{"compound": "gas-phase dissociative electron attachment e⁻ + S(NHMe)(NEtMe) → S(NEtMe)⁻ + NHMe", "method": "B2GP-PLYP-D3(BJ)//ωB97X-D3(BJ)", "remark": "not checked against measurements", "thermodynamic energy threshold E_thr at 0 K [eV]": 1.02}
{"compound": "the reaction Co(CH2CHCH2)(CO)3* → Co(CH2CHCH2)(CO)2* + CO* on Si-terminated CoSi2(111) precovered with 6.1 Co per nm²", "system": "1.49 nm² cell", "method": "optB88-vdW//rev-vdW-DF2", "remark": "the same calculation in rev-vdW-DF2 missed its lab check on clean surfaces' barriers; a bond is so stretched that an adsorbate may be little more than its pieces; the barrier may be far too high, as the path may not begin at the reactant's lowest pose", "forward activation barrier from the adsorbed reactant [eV]": 0.58}
{"compound": "reaction NiO(tmeda)* → Ni(tmeda)* + O* on Ni(111)", "system": "tmeda: tetramethylethylenediamine", "method": "r2SCAN+rVV10//rev-vdW-DF2", "remark": "this method puts whole depositions too far uphill", "ΔEr (each adsorbed species calculated separately) [eV]": 0.10}
{"compound": "parallel bilayer of CdI2-type ZnCl2 on HfS2 in AbC CaB stacking", "system": "bottom-up stacking notation, uppercase anions, strained into a commensurate 1×1 cell", "method": "HSE06-D3(BJ) on r2SCAN+rVV10 geometries", "remark": "not checked against measurements", "electrostatic potential of the top vacuum region relative to the bottom one [mV]": 65.0}
{"compound": "bare Mo(110) surface", "system": "ordered monolayer of C6H6O (R-OH → RO* + ½ H2, R = phenyl), 2-molecule cell, 4.77 molecules/nm²", "method": "rev-vdW-DF2", "remark": "this kind of calculation missed its lab check", "adlayer thickness from the outermost atom of the uncoated surface to that of the adsorbates, disregarding hydrogen [Å]": 5.6}
{"compound": "Ga dangling bond back-bonded to three N atoms near the interface of SiO₂ on the polar faces of Al₀.₂₅Ga₀.₇₅N", "system": "0.6 Å into the Al0.25Ga0.75N from interface 1, the metal face, (0001), of Al0.25Ga0.75N against SiO2, total charge 0, reaction: Ga• + H2O → Ga-OH + H", "method": "HISS", "remark": "one path at one site in one model; the released atom ends up bonded, not free; the end is hardly a minimum; the products have a lower arrangement; not checked against measurements", "reverse energy barrier [eV]": 0.01, "energy difference between final and initial states, E_f − Ei [eV]": 1.99}
{"compound": "In-Ga-Zn oxide (amorphous, 2:1:3 metal atomic ratio)", "system": "O atom (bonded to 1 In and 3 Zn; 2.58 Å from the defect) at interstitial H (charge +1; as a hydroxyl; nearest metals Zn at 2.4 Å, Zn at 2.5 Å, In at 2.5 Å, Ga at 2.7 Å and In at 2.7 Å)", "method": "LAK on r2SCAN geometries", "remark": "such values missed their lab check; a learned potential made the glass; includes a lasting rearrangement of the glass", "¹⁷O QCC (C_Q) [MHz]": 2.15}
{"compound": "zinc blende Ge₀.₅Si₀.₅", "system": "Ag incorporated on the Ge sublattice (Ag_Ge), modeled as ordered, charge state q = -1, no phonon scattering by electrons or holes", "method": "r2SCAN + T-matrix and Boltzmann transport", "remark": "this method missed its lab check on dopants that give free carriers; rough, as its electronic state depends on the k-points; the real, disordered material conducts heat much less well; sensitive to a small gap between the defect's levels", "defect density threshold for 10% suppression of κph at room temperature [cm⁻³]": 5.9e+17, "defect density threshold for 50% suppression of κph at room temperature [cm⁻³]": 1.5e+19}
{"compound": "a single Rh adatom at an A step (with a square microfacet) of Ag(111)", "method": "transition-state theory on RPBE with r2SCAN+rVV10's prefactor", "remark": "the same calculation in r2SCAN+rVV10 missed its lab check on barriers; the adatom is metastable, as it's lower once it enters or rearranges the surface; the prefactor is assumed, and may be tenfold off; only a scale, as the barrier is under 3 kT", "exchange-mediated step-descent rate per path, 100 °C [s⁻¹]": 1.1e+11, "exchange-mediated step-descent rate per path, 250 °C [s⁻¹]": 2.3e+11, "exchange-mediated step-descent rate per path, 400 °C [s⁻¹]": 3.3e+11}
{"compound": "SiO₂(101) (α-cristobalite, 4.9 single silanols/nm²)", "system": "band of the O-H stretch of weakly hydrogen-bonded OH bonded to Si (3 modes per cell) at the reacting site before the step La-O-H* + HfCl4 → La-O-HfCl3* + HCl (earlier: LaCp3 binds at O-H and loses Cp as CpH, then H2O replaces the grafted group's Cp with OH, releasing CpH (twice)), 1.6 nm² surface cell", "method": "r2SCAN+rVV10", "remark": "such values missed their lab check in r2SCAN+rVV10; other bonds also changed, which the equation doesn't show", "harmonic band position averaged over modes with intensities as weights [cm-1]": 3760, "harmonic wavenumber with deuterium substituted for hydrogen [cm-1]": 2739}
{"compound": "a-GaZnO (Ga:Zn = 2:1)", "system": "O atom (bonded to 2 Ga and 1 Zn; 2.95 Å from the defect) at an O vacancy holding one H (charge +1; as H on metal; the missing O was bonded to 3 Ga; nearest metals Ga at 1.8 Å, Ga at 1.9 Å, Ga at 2.9 Å, Ga at 3.5 Å and Zn at 3.5 Å)", "method": "HSE06 on r2SCAN geometries", "remark": "such values missed their lab check; a learned potential made the glass", "¹⁷O QCC (C_Q) [MHz]": 6.13}
{"compound": "vacancy-compensated Gd-doped Pca2₁ Hf₀.₅Zr₀.₅O₂, Gd on 6.25% of cation sites and vacancies on 1.56% of O sites", "system": "biaxially strained (+2%) (001) film, single Hf₁₅Zr₁₅Gd₂O₆₃ SQS, coherent polarization reversal, O-crossing path through Pbcm (cation planes traversed)", "method": "r2SCAN+rVV10", "remark": "4f levels left out", "V‡ per cation site [Å³]": 33.84, "calculated band gap (at the transition state) [eV]": 3.60}
{"compound": "Ni(CO)₄(ads) → Ni(CO)₃(ads) + CO(ads) on the Si-terminated (111) surface of NiSi₂ at a CH₃ precoverage of 5.2 nm⁻²", "system": "supercell area of 1.15 nm²", "method": "optB88-vdW//rev-vdW-DF2", "remark": "the same calculation in rev-vdW-DF2 missed its lab check on clean surfaces' barriers; any barrier to entering the layer is left out", "transition-state energy relative to the gas-phase reactant [eV]": 0.15}
{"compound": "pair of neutral Ta and Hg atoms in vacuum", "system": "lowest state identified, spin-unrestricted SCF", "method": "scalar-relativistic ωB97M-V", "remark": "unlike r2SCAN's", "N↑ − N↓ at 0.8 Å separation": 3, "N↑ − N↓ at 2 Å separation": 3, "N↑ − N↓ at 2.2 Å separation": 3, "N↑ − N↓ at 2.4 Å separation": 3, "N↑ − N↓ at 2.6 Å separation": 3}
{"compound": "TiTaN₂", "space_group": "No. 141", "system": "Zn incorporated on the N sublattice (Zn_N), atomically ordered alloy", "method": "DFT (r2SCAN)", "remark": "not checked against measurements", "E_sol(Zn) vs. bulk Zn and N₂ [eV]": 6.66}
{"compound": "aluminum nitride (AlN)", "system": "Sc–Hf complex (Sc_Al–Hf_Al), most stable configuration of each charge state", "method": "DFT (r2SCAN)", "remark": "its two charges lie on unlike sites or axes; not checked against measurements", "(0/-) level relative to the valence band maximum [eV]": 4.56, "pressure derivative of the (0/-1) level position above the valence-band maximum [meV/GPa]": 3, "pressure coefficient of EC − ε(0/-1) [meV/GPa]": 40}
{"compound": "otherwise H-covered Si0.75Ge0.25(001)-2×1", "system": "band of the umbrella of SiH3 bonded to Si (2 modes per cell) at the reacting site after the step Si2H6(g) → SiH3* + SiH3* (at the two atoms of one dimer (bare Si and bare Si)), 2.4 nm² cell", "method": "DFT (PBEsol)", "remark": "not checked against measurements; the product may have lower forms; rough, from few k-points", "IIR per cell (in-plane, x + y) [km/mol]": 270}
{"compound": "the gas-phase dissociative ionization e⁻ + BCpMe2 → BCpMe + CH3⁺ + 2 e⁻", "method": "B2GP-PLYP-D3(BJ)//ωB97X-D3(BJ)", "remark": "not checked against measurements", "thermodynamic energy threshold E_thr at 0 K [eV]": 13.86}
{"compound": "excess Mo atom in non-crystalline GeSe", "system": "averaged over cells with only the lowest-energy site of each counted", "method": "PBEsol on r2SCAN geometries", "remark": "not checked against measurements; a learned potential made the glass", "(2+/+) level relative to the valence band maximum [eV]": 0.32, "(+/0) level relative to the valence band maximum [eV]": 0.41}
{"compound": "a-InGaO (In:Ga = 1:5)", "system": "Ga atom (bonded to 4 O at 1.80 to 1.88 Å) (the higher in coupling of 2 such), quenched sample no. 7, free of defects", "method": "r2SCAN with semicore states", "remark": "such values missed their lab check; a learned potential made the glass", "⁷¹Ga quadrupole coupling constant (C_Q) [MHz]": -20.4}
{"compound": "In-Ga-Zn oxide (amorphous, 3:1:1 metal atomic ratio)", "system": "O atom (bonded to 2 In and 1 Ga; to 3 In and 1 Ga without the defect; 3.41 Å from the defect) at an O vacancy holding one H (charge -1; as H on metal; the missing O was bonded to 4 In; nearest metals In at 2.2 Å, In at 2.3 Å, In at 2.5 Å, In at 2.6 Å and Ga at 3.5 Å)", "method": "DFT (r2SCAN)", "remark": "such values missed their lab check; a learned potential made the glass; it may ionize in a larger cell; metals trap two of the electrons, and in HSE06 such forms are almost never as stable as charge +1", "¹⁷O QCC (C_Q) [MHz]": 3.26, "electric field gradient asymmetry parameter": 0.62}
{"compound": "germanium (Ge)", "system": "substitutional Nb dopant (Nb_Ge), charge 0, spin moment 1 μB, Nb off-site after relaxation, vacancy–interstitial-like geometry, n_def = 1×10^20 cm^-3", "method": "HSE06 (partly with r2SCAN force constants) + T-matrix and Boltzmann transport", "remark": "the same calculation in r2SCAN missed its lab check; leaves out scattering by the defect's spin or reorientation; rough, as its electronic state depends on the k-points", "average phonon-defect relaxation rate 1/τ at 0.5 THz, force-constant change only [ns⁻¹]": 0.085, "average phonon-defect relaxation rate 1/τ at 1 THz, force-constant change only [ns⁻¹]": 1.6, "average phonon-defect relaxation rate 1/τ at 1.5 THz, force-constant change only [ns⁻¹]": 17, "average phonon-defect relaxation rate 1/τ at 2 THz, force-constant change only [ns⁻¹]": 88, "average phonon-defect relaxation rate 1/τ at 3 THz, force-constant change only [ns⁻¹]": 140, "average phonon-defect relaxation rate 1/τ at 4 THz, force-constant change only [ns⁻¹]": 150}
{"compound": "a-SiC:H with 42 at.% H (modeled as Si₄₀C₄₄H₆₀)", "system": "reaction Si-H + H2S → Si-SH + H2 of one molecule with one Si-H bond, local environment of one 1.49 Å bond selected for an energetically low transition state: target Si linked to 1 H and 3 C, outgoing H to 1 Si", "method": "PBE0-D3(BJ) on r2SCAN+rVV10 geometries", "remark": "the glass is a bond-switching model", "calculated gamma-point energy gap of the simulation cell before exposure to the molecule [eV]": 4.32, "calculated supercell band gap at Γ with the unreacted molecule nearby [eV]": 4.34, "calculated Eg(Γ) at the transition state [eV]": 4.28, "calculated Eg (supercell, Γ, product state) [eV]": 4.35}
{"compound": "β-Si₃N₄(0001) surface terminated with 6.0 NH₂ and 6.0 NH per nm²", "system": "band of the C-C stretch of CH3 bonded to C (mixed with the N-C stretch of CH3 bonded to N; the higher in wavenumber of 2 such; 2 modes per cell) at the reacting site before the step N-Hf(NH2)(NEtMe)2* + NH3 → N-Hf(NH2)2(NEtMe)* + HNEtMe (earlier: Hf(NEtMe)4 binds at N-H and loses NEtMe as HNEtMe, then NH3 replaces the grafted group's NEtMe with NH2, releasing HNEtMe), 1.5 nm² surface cell", "method": "r2SCAN+rVV10", "average length of the stretching bonds [Å]": 1.522, "longitudinal interatomic force constant (Cartesian IFC) of the bond [eV/Å²]": 18.2, "assigned motion's contribution to the vibrational band [%]": 35}